{"compound": "SbP2O6F2", "space_group": "P-3", "method": "r2SCAN+rVV10 shifted to the HSE06 gap", "ordinary index n_o at 589 nm (E ⊥ c)": 1.75, "refractive index n in the crystallographic c direction at λ = 589 nm": 1.64}
{"compound": "Sr8AuSb5", "space_group": "I-4", "method": "r2SCAN shifted to the HSE06 gap + SOC", "ordinary index n_o at 589 nm (E ⊥ c)": 3.43, "refractive index n in the crystallographic c direction at λ = 589 nm": 3.18}
{"compound": "CaAl2Br8", "space_group": "C2/m", "method": "r2SCAN+rVV10 shifted to the HSE06 gap", "refractive index n along [010] at λ = 589 nm": 1.76, "principal index of refraction at λ = 589 nm with vibration direction 34° from c": 1.79, "principal refractive index at 589 nm (28° from a)": 1.80}
{"compound": "CaGeP2", "space_group": "I-42d", "method": "r2SCAN shifted to the HSE06 gap", "ordinary index n_o at 589 nm (E ⊥ c)": 3.43, "refractive index n in the crystallographic c direction at λ = 589 nm": 3.25}
{"compound": "KCrAs2OSe6", "space_group": "C2", "method": "r2SCAN+rVV10 shifted to the HSE06 gap", "principal refractive index at 589 nm (42° from a)": 2.83, "principal index of refraction at λ = 589 nm with vibration direction 32° from c": 3.15, "refractive index n along [010] at λ = 589 nm": 3.29}
{"compound": "LaSbTe", "space_group": "Pnma", "method": "r2SCAN+rVV10 shifted to the HSE06 gap", "RI at 589 nm (along a)": 5.01, "refractive index n along [010] at λ = 589 nm": 4.37, "refractive index n in the crystallographic c direction at λ = 589 nm": 3.88}
{"compound": "FeICl5", "space_group": "C2/c", "method": "r2SCAN+U+rVV10 shifted to the HSE06 gap", "principal refractive index at 589 nm (7° from a)": 2.05, "refractive index n along [010] at λ = 589 nm": 2.47, "refractive index (589 nm, nearly ⊥ ab plane)": 3.95}
{"compound": "Ba2As2O5", "space_group": "P2_1/c", "method": "r2SCAN shifted to the HSE06 gap", "principal index of refraction at λ = 589 nm with vibration direction 44° from c": 1.93, "refractive index n along [010] at λ = 589 nm": 1.95, "principal refractive index at 589 nm (43° from a)": 2.07}
{"compound": "CsHICl", "space_group": "Pm", "method": "r2SCAN+rVV10 shifted to the HSE06 gap", "principal index of refraction at λ = 589 nm with vibration direction 32° from c": 1.62, "refractive index n along [010] at λ = 589 nm": 1.64, "principal refractive index at 589 nm (42° from a)": 1.86}
{"compound": "KLiZn2O3", "space_group": "P4_2/mnm", "method": "r2SCAN shifted to the HSE06 gap", "ordinary index n_o at 589 nm (E ⊥ c)": 1.83, "refractive index n in the crystallographic c direction at λ = 589 nm": 1.84}
{"compound": "C8H18N2NiS2", "space_group": "Pc", "method": "r2SCAN+rVV10 shifted to the HSE06 gap", "refractive index n along [010] at λ = 589 nm": 1.69, "principal index of refraction at λ = 589 nm with vibration direction 7° from c": 1.78, "n (λ = 589 nm, E nearly ⊥ bc)": 1.85}
{"compound": "C4H6FO6Tb", "space_group": "C2/m", "method": "r2SCAN+rVV10 shifted to the HSE06 gap", "principal index of refraction at λ = 589 nm with vibration direction 54° from c": 1.52, "principal refractive index at 589 nm (25° from a)": 1.67, "refractive index n along [010] at λ = 589 nm": 1.67}
{"compound": "BaAg2SnSe2S2", "space_group": "C2", "method": "r2SCAN+rVV10 shifted to the HSE06 gap", "refractive index n at 589 nm for polarisation normal to (100)": 2.64, "refractive index n along [010] at λ = 589 nm": 2.90, "refractive index n in the crystallographic c direction at λ = 589 nm": 2.91}
{"compound": "RbBrO3 (rubidium bromate)", "space_group": "R3m", "method": "r2SCAN shifted to the HSE06 gap", "ordinary index n_o at 589 nm (E ⊥ c)": 1.84, "refractive index n in the crystallographic c direction at λ = 589 nm": 1.61}
{"compound": "LaGaO2S", "space_group": "P4mm", "method": "r2SCAN shifted to the HSE06 gap", "ordinary index n_o at 589 nm (E ⊥ c)": 2.21, "refractive index n in the crystallographic c direction at λ = 589 nm": 2.28}
{"compound": "Ba2US6", "space_group": "P42/nmc", "method": "r2SCAN+rVV10 shifted to the HSE06 gap", "ordinary index n_o at 589 nm (E ⊥ c)": 2.76, "refractive index n in the crystallographic c direction at λ = 589 nm": 2.41}
{"compound": "Mg2TiTa2N6", "space_group": "C2/m", "method": "r2SCAN shifted to the HSE06 gap", "n(589 nm, E ⊥ ab)": 2.75, "refractive index n along [010] at λ = 589 nm": 3.45, "RI at 589 nm (along a)": 3.50}
{"compound": "AgZnF6", "space_group": "P-31c", "method": "r2SCAN shifted to the HSE06 gap", "ordinary index n_o at 589 nm (E ⊥ c)": 2.69, "refractive index n in the crystallographic c direction at λ = 589 nm": 2.93}
{"compound": "Zr2Ni2AlSb", "space_group": "I-42d", "method": "r2SCAN shifted to the HSE06 gap", "ordinary index n_o at 589 nm (E ⊥ c)": 4.56, "refractive index n in the crystallographic c direction at λ = 589 nm": 4.97}
{"compound": "MnI2·2H2O", "space_group": "C2/m", "method": "r2SCAN+U+rVV10 shifted to the HSE06 gap", "refractive index n along [010] at λ = 589 nm": 1.83, "principal refractive index at 589 nm (40° from a)": 1.92, "principal index of refraction at λ = 589 nm with vibration direction 48° from c": 2.01}
{"compound": "MgMnGeO4", "space_group": "Imma", "method": "r2SCAN+U shifted to the HSE06 gap", "RI at 589 nm (along a)": 1.88, "refractive index n along [010] at λ = 589 nm": 1.91, "refractive index n in the crystallographic c direction at λ = 589 nm": 1.89}
{"compound": "KAgMgS2", "space_group": "P2/c", "method": "r2SCAN+rVV10 shifted to the HSE06 gap", "n (λ = 589 nm, E nearly ⊥ bc)": 2.15, "principal index of refraction at λ = 589 nm with vibration direction 4° from c": 2.21, "refractive index n along [010] at λ = 589 nm": 2.22}
{"compound": "K2IF7", "space_group": "C2/c", "method": "r2SCAN shifted to the HSE06 gap", "principal index of refraction at λ = 589 nm with vibration direction 16° from c": 1.63, "refractive index n along [010] at λ = 589 nm": 1.65, "principal refractive index at 589 nm (55° from a)": 1.66}
{"compound": "BaCr2(P2O7)2", "space_group": "P-1", "method": "r2SCAN+U shifted to the HSE06 gap", "principal index of refraction at λ = 589 nm with vibration direction 30° from c": 1.67, "refractive index n at 54° from [010] (λ = 589 nm)": 1.69, "refractive index n at 38° from [010] (λ = 589 nm)": 1.70}
{"compound": "NaAlGeSe3", "space_group": "P2_1/m", "method": "r2SCAN+rVV10 shifted to the HSE06 gap", "principal refractive index at 589 nm (48° from a)": 2.72, "principal index of refraction at λ = 589 nm with vibration direction 36° from c": 3.02, "refractive index n along [010] at λ = 589 nm": 3.73}
{"compound": "C14H16B2F4N4", "space_group": "P2_1/c", "method": "r2SCAN+rVV10 shifted to the HSE06 gap", "principal index of refraction at λ = 589 nm with vibration direction 46° from c": 1.70, "refractive index n along [010] at λ = 589 nm": 1.71, "principal refractive index at 589 nm (28° from a)": 2.94}
{"compound": "CaMoO4 (calcium molybdate)", "space_group": "I4_1/amd", "method": "r2SCAN shifted to the HSE06 gap", "ordinary index n_o at 589 nm (E ⊥ c)": 1.93, "refractive index n in the crystallographic c direction at λ = 589 nm": 2.04, "experiment": "CaMoO4 (I41/a): refractive index = 1.9703 (at 643.85 nm, in the basal plane, 292.65 K), refractive index = 1.9503 (at 1083 nm, along c, 292.65 K)"}
{"compound": "Li4P4O8N4H4·4H2O", "space_group": "P-1", "method": "r2SCAN shifted to the HSE06 gap", "principal index of refraction at λ = 589 nm with vibration direction 35° from c": 1.55, "refractive index n at 25° from [010] (λ = 589 nm)": 1.56, "principal refractive index at 589 nm (24° from a)": 1.58}
{"compound": "BaLuAgSe3", "space_group": "Cmcm", "method": "r2SCAN+rVV10 shifted to the HSE06 gap", "RI at 589 nm (along a)": 2.80, "refractive index n along [010] at λ = 589 nm": 2.71, "refractive index n in the crystallographic c direction at λ = 589 nm": 2.77}
{"compound": "monoclinic lutetium oxide", "method": "r2SCAN shifted to the HSE06 gap", "principal refractive index at 589 nm (5° from a)": 2.00, "refractive index (589 nm, nearly ⊥ ab plane)": 2.04, "refractive index n along [010] at λ = 589 nm": 2.04, "experiment": "refractive index = 1.99 (B, at 589 nm)"}
{"compound": "NaCa2CrCl8", "space_group": "P2/m", "method": "r2SCAN+U+rVV10 shifted to the HSE06 gap", "principal index of refraction at λ = 589 nm with vibration direction 41° from c": 1.79, "principal refractive index at 589 nm (40° from a)": 1.79, "refractive index n along [010] at λ = 589 nm": 1.80}
{"compound": "Sr(OH)Cl", "space_group": "P63mc", "method": "r2SCAN shifted to the HSE06 gap", "ordinary index n_o at 589 nm (E ⊥ c)": 1.65, "refractive index n in the crystallographic c direction at λ = 589 nm": 1.64}